First-principles data

Compound & Space group & System & Functional & Result \\
\hline
CdSb-type ZnAs & - & Si dopant on an As site (SiAs) & DFT-HSE06 & (0/−) charge transition level above the VBM 0.00 eV; (0/−) charge transition level below the CBM 0.90 eV \\
wurtzite AlN & P63mc & Mg on Al's site next to O on N's site & DFT-HSE06 & association energy (energy cost of separating the pair) for Fermi level at the valence band maximum 0.58 eV; association energy (energy cost of separating the pair) for Fermi level in the middle of the gap 1.15 eV; association energy (energy cost of separating the pair) for Fermi level at the conduction band minimum 0.24 eV; association energy (energy cost of separating the pair) for neutral pair from neutral constituents 5.78 eV \\
Y₂Cu(SO₄)₂(TeO₃)₂ (011) surface & No. 2 & terminated by half a layer of O over half a layer of S₂O₂, O, half a layer of O and Y, from the bulk band edges & DFT-HSE06 & ionisation energy 10.20 eV \\
EuHI & No. 129 & - & r2SCAN+rVV10 & area-normalized exfoliation energy 17.2 meV Å⁻²; E_exf 51 meV/atom; ionisation energy I of the free-standing layer 3.83 eV \\